DFT results

WMoCuAl9 [P312] was studied in r2SCAN, where its density of states within about 0.4 eV of the Fermi energy equals 0.453 states/eV per atom.

Within r2SCAN, tin incorporated on the titanium sublattice in trigonal Ba<sub>3</sub>O<sub>9</sub>ScTi<sub>2</sub> [#164] (1 out of 4) (remark: doubtful) is found to have a density of states within about 0.4 eV of the Fermi energy of 0.494 states/eV per atom, a spin polarization ratio near the Fermi energy of -39.22 % and a net spin magnetisation per cell of 1.943 Bohr magnetons.

Within r2SCAN, HfMn4P2 [P42/mnm] is found to have a density of states within about 0.4 eV of the Fermi energy of 0.869 states/eV per atom, a Hill-averaged shear modulus G<sub>H</sub> of 113.5 GPa, a polycrystalline Young's modulus (Hill) of 297.3 GPa, an elastic constant C<sub>11</sub> of 357.0 GPa, an elastic constant C<sub>12</sub> of 221.9 GPa and an elastic constant C<sub>13</sub> of 184.7 GPa.

Within PBEsol, orthorhombic IrTa<sub>4</sub>W<sub>3</sub> [#47] is found to have a density of states within about 0.4 eV of the Fermi energy of 0.519 states/eV per atom.

A neutral manganese-site vacancy in orthorhombic CCrMn<sub>2</sub> [#63] (calculated in a cell of 24 atoms) was studied in revTPSS, where its density of states within about 0.4 eV of the Fermi energy equals 0.982 states/eV per atom.

Within HSE06, NbWO5 [C2/c] is found to have a density of states within about 0.4 eV of the Fermi energy of 0.310 states/eV per atom.

hexagonal STi [#194] was studied in OFR2, where its density of states within about 0.4 eV of the Fermi energy equals 0.626 states/eV per atom.

Within HSE06, cobalt incorporated on the ruthenium sublattice in tetragonal PtRuTa<sub>2</sub> [#139] (1 out of 8) is found to have a density of states within about 0.4 eV of the Fermi energy of 0.582 states/eV per atom.

Within PBEsol, TaIrCu4 [F-43m] is found to have a density of states within about 0.4 eV of the Fermi energy of 0.365 states/eV per atom.

Within r2SCAN, a neutral aluminum-site vacancy (4-fold site) in trigonal Al<sub>6</sub>NiZn<sub>2</sub> [#157] (calculated in a cell of 27 atoms) is found to have a density of states within about 0.4 eV of the Fermi energy of 0.351 states/eV per atom.

Within r2SCAN+rVV10, a neutral palladium-site vacancy in orthorhombic AlGaPdRu [#47] (calculated in a cell of 32 atoms) is found to have a density of states within about 0.4 eV of the Fermi energy of 0.263 states/eV per atom.

Cadmium incorporated on the magnesium sublattice in tetragonal CaMg<sub>4</sub>Sn<sub>3</sub> [#123] (12.5% Cd doping) was studied in LDA, where its density of states within about 0.4 eV of the Fermi energy equals 0.267 states/eV per atom.

Within SCAN, BaCu6As2 [P4/mmm] is found to have a density of states within about 0.4 eV of the Fermi energy of 0.289 states/eV per atom.

BaCo2S3 [Cmcm] was studied in HSE06, where its density of states within about 0.4 eV of the Fermi energy equals 0.031 states/eV per atom, its spin polarization ratio near the Fermi energy equals -50.38 % and its largest atomic spin magnetic moment equals 2.415 Bohr magnetons.

cubic Hf<sub>2</sub>RhRu [#225] was studied in MS-PBEl, where its density of states within about 0.4 eV of the Fermi energy equals 0.734 states/eV per atom.

cubic AlSn<sub>3</sub>V<sub>12</sub> [#202] was studied in HISS, where its density of states within about 0.4 eV of the Fermi energy equals 0.731 states/eV per atom and its energy relative to the composition-weighted average of V<sub>3</sub>Sn and V<sub>3</sub>Al in their Pm-3n forms equals 11.29 meV atom⁻¹.